rev-vdW-DF2 predicts that CH2OH adsorbed on Ru(0001) precovered with 3.9 O per nm² (1.02 nm² cell) has a net Bader charge on the adsorbate of -0.13 e, a work function change on adsorption of -0.54 eV and a highest harmonic wavenumber of the adsorbate of 3552 cm-1.